## SrMg7Zn8Si16As32 in I-4
r²SCANh results
calculated band gap with SOC: 1.84 eV
crystallographic density Dx: 4.15 g/cm³
energy relative to the most stable decomposition products: 47 meV per atom

## La16Bi16O47S in P1
B3LYP results
calculated band gap with SOC: 4.27 eV
crystallographic density Dx: 6.46 g/cm³

## Pm15SbSe8O48 in P1
HSE results
remark: 4f levels left out
calculated band gap with SOC: 3.96 eV

## CaMg7Cd8Te4Se12 in P1
HSEsol results
calculated band gap with SOC: 2.14 eV
crystallographic density Dx: 4.61 g/cm³
energy relative to the most stable decomposition products: 75 meV per atom

## Ga24TiSi5O48 in P2/m
r²SCANh results
calculated band gap with SOC: 3.91 eV
crystallographic density Dx: 5.35 g/cm³
energy relative to the most stable decomposition products: 58 meV per atom

## Ba15CdTi24O64 in Cm
HSE results
calculated band gap with SOC: 4.26 eV

## Cu12NbO4(PO4)3 in P3m1
r²SCANh results
calculated band gap with SOC: 1.17 eV
crystallographic density Dx: 5.30 g/cm³
energy relative to the most stable decomposition products: 135 meV per atom

## BaCa7Hf12O32 in Cm
HSE results
calculated band gap with SOC: 5.82 eV

## YBi15O24 in Pm
HSE results
calculated band gap with SOC: 2.44 eV

## Mg8Cd8Te3Se12S in C2
HSEsol results
calculated band gap with SOC: 2.13 eV
crystallographic density Dx: 4.60 g/cm³
energy relative to the most stable decomposition products: 52 meV per atom

## CaMg8Hg8Zn15Se32 in P-4
HSEsol results
calculated band gap with SOC: 1.80 eV
crystallographic density Dx: 5.55 g/cm³
energy relative to the most stable decomposition products: 36 meV per atom

## PbNi7B16O32 in C2
r²SCAN+U results
calculated band gap with SOC: 2.04 eV

## Al32Ge16SeS15 in P-4
r²SCANh results
calculated band gap with SOC: 1.92 eV
crystallographic density Dx: 3.06 g/cm³
energy relative to the most stable decomposition products: 37 meV per atom

## Y12Si5S28 in P1
HSE results
calculated band gap with SOC: 2.65 eV
experiment: Y6Si2.5S14 (alloy, hexagonal, P63): band gap = 2.4 eV

## YBi7V24O72 in C2
HSE results
calculated band gap with SOC: 3.77 eV

## Sr11GeV24O72 in Pm
HSE results
calculated band gap with SOC: 2.81 eV

## Ca8HfSn15O40 in Cm
HSE results
calculated band gap with SOC: 3.46 eV
crystallographic density Dx: 5.33 g/cm³
energy relative to the most stable decomposition products: 79 meV per atom

## BiZn24V15O64 in Cm
HSE results
calculated band gap with SOC: 2.96 eV

## Sc3InS6 in I4_1/amd
HSE results
calculated band gap with SOC: 1.82 eV

## HgZn8Fe3(PO4)8 in P-1
r²SCANh results
calculated band gap with SOC: 2.23 eV
crystallographic density Dx: 4.29 g/cm³
energy relative to the most stable decomposition products: 43 meV per atom

## Pb15HgO16 in Cm
HSE06+D3 results
calculated band gap with SOC: 2.59 eV
crystallographic density Dx: 10.01 g/cm³
energy relative to the most stable decomposition products: 38 meV per atom

## La17Bi6GaO36 in P1
r²SCANh results
calculated band gap with SOC: 3.51 eV
crystallographic density Dx: 6.61 g/cm³
energy relative to the most stable decomposition products: 89 meV per atom

## Sr11Lu24MgO48 in Imm2
HSE results
calculated band gap with SOC: 4.73 eV

## PbGa8Si7O28 in P1
HSE results
calculated band gap with SOC: 4.29 eV